| compound | space group | case | method | remark | result |
|---|---|---|---|---|---|
| Ti4Zr3As4 | Immm | Ge replacing As (Ge_As) (8-fold site), 8.33% Ge | r2SCAN+D3(BJ)-ATM+SOC | - | electronic density of states near the Fermi level (within about 0.4 eV) 0.626 states/eV per atom |
| Zn3PBrI2 | Pm | neutral vacancy on the I sublattice (V_I) (2-fold site), 28-atom cell | r2SCAN | - | net spin magnetisation per cell 1 μ_B; largest local spin magnetic moment μ_spin 0.234 μ_B |
| Fe4MoV5 | P4/mmm | (110) facet, 6.2 Å film | r2SCAN | doubtful | WF 4.54 eV |
| Bi2SSeI2 | - | two-dimensional crystal | HSE06 | doubtful | valence band maximum below the vacuum level 6.61 eV |
| ordered InSb2O4Br0.5Cl0.5 | I4/mmm | - | SevenNet-l3i5 (machine-learned potential) | - | V/N 16.1 Å3/atom |
| Sn2Ni2Cu3Ag | R-3m | (11-20) facet, 4.3 Å film | r2SCAN | doubtful | electronic density of states near the Fermi level (within about 0.2 eV) 0.456 states/eV per atom |
| SnGe2STe2 | Pm | As replacing S (As_S) (next to 4 Ge and 2 Sn), 1 in 4 | rSCAN | - | calculated occupied-unoccupied gap 0.000 eV |
| CuAgSc4 | P4/mmm | Cd replacing Cu (Cd_Cu), 1 in 4 | GAM | doubtful: it includes the strain energy of another functional's geometry | substitution energy E_sub 0.22 eV |